Crystal; Symmetry; System; Functional; Remark; Result; measured
rhombohedral Pd₃Pt₂Ni₃ intermetallic; R3m; external pressure of 4 GPa; PBEsol; -; volume per atom 13.1 Å3/atom; -
NiAs-type ScTe; -; shear strain of +2.25% between the [1-100] and [11-20] directions; HSE06; -; calculated band-gap energy 0.00 eV; -
tetragonal Bi₂OSr₅Te; P4/mmm; external pressure of 3 GPa; PBEsol; -; electron effective mass m* 0.16 m_0; -
NiAs-type BaO; P63/mmc; -3% biaxial strain in the (10-10) plane; r2SCAN; -; volume per atom 19.9 Å3/atom; -
rhombohedral C₆H₁₈Cr₂N₁₂; R-3; external pressure of 4 GPa; optB86b-vdW; -; calculated band-gap energy 1.24 eV; -
tetragonal strontium aluminum niobium oxide (Sr₂AlNbO₆); P4/mmm; uniaxially strained by +2% along [001], zero transverse strain; HSE06; -; "calculated E_g^dir 2.607 eV; elastic strain energy 3.754 meV per atom; uniaxial stress σ (positive in tension) 5.157 GPa"; -
trigonal HfO₈P₂Sr; P-3m1; -; DD-RSH-CAM; -; calculated band-gap energy 8.27 eV; -
monoclinic Ge₄SeTe₃; Cm; (001) plane strained biaxially by -1.2%; SG4; -; "elastic strain energy 1.971 meV per atom; average in-plane stress (σ_xx + σ_yy)/2 (tensile > 0) -1.011 GPa"; -
monoclinic Bi₂S₂Sb; C2/m; -; PBEsol; -; "reflectivity at 589 nm 53.24 %; index of refraction at 589 nm 5.259; extinction coefficient at 589 nm 2.411; index of refraction at 193 nm 0.819; extinction coefficient at 193 nm 1.885"; -
tetragonal copper aluminum sulfide (CuAlS₂); P4₂/m; in the unit cell of CuAlSe₂; PBE0-1/3; -; calculated E_g^dir 5.925 eV; unstrained CuAlS2 (chalcopyrite, I-42d): band gap 3.5 eV
Cd4Sn3S7; Imm2; -; SCAN; -; electronic density of states near the Fermi level (within about 0.4 eV) 0.083 states/eV per atom; -
orthorhombic strontium sulfide (SrS₃); Aea2; (001) plane strained biaxially by +1.2%; PBEsol; -; volume per atom 24.3 Å3/atom; -
tetragonal cadmium yttrium gallium oxide (CdY₂GaO); P4/mmm; -; r2SCAN; -; E_form -1.27 eV per atom; -
Ag; Fm-3m; -1.5% biaxial strain in the (110) plane; PBEsol; doubtful; elastic strain energy 4.149 meV per atom; -
UReB3; P63/mmc; +2.4% biaxial strain in the (0001) plane; PBEsol; -; lowest zone-centre optic mode frequency (negative when imaginary) 123.0 1/cm; -
InGaTa2O8; Cm; -; HSE06+BSE; -; "E_b (lowest direct exciton) 1.292 eV; first bright exciton energy E_X 5.104 eV; refractive index n at 589 nm with electron-hole interaction 2.027"; -